First-principles data

- hexagonal YNiAs [P-6m2]: DFT (PBEsol) ρλ figure of merit for basal-plane transport 17.44 10⁻¹⁶ Ω m², ρ × λ parallel to the c axis 13.41 10⁻¹⁶ Ω m²
- hexagonal NbRuPd [P63/mmc]: DFT (PBEsol) ρλ figure of merit for basal-plane transport 14.13 10⁻¹⁶ Ω m², ρ × λ parallel to the c axis 9.315 10⁻¹⁶ Ω m², isotropic Poisson ratio (VRH) 0.344, longitudinal wave velocity of the polycrystalline aggregate 5.793 km s⁻¹, polycrystalline transverse sound velocity 2.827 km s⁻¹, elastic-constant Debye temperature TD 382.4 K
- Ni2Sn [P4/nmm]: DFT (PBEsol) ρλ figure of merit for basal-plane transport 12.21 10⁻¹⁶ Ω m², ρ × λ parallel to the c axis 11.12 10⁻¹⁶ Ω m², isotropic Poisson ratio (VRH) 0.349, longitudinal wave velocity of the polycrystalline aggregate 4.893 km s⁻¹, polycrystalline transverse sound velocity 2.353 km s⁻¹, elastic-constant Debye temperature TD 327.1 K
- tetragonal ordered Al0.5Ga0.5Pt [I4/mmm]: WC ρλ figure of merit for basal-plane transport 8.074 10⁻¹⁶ Ω m², ρ × λ parallel to the c axis 7.920 10⁻¹⁶ Ω m²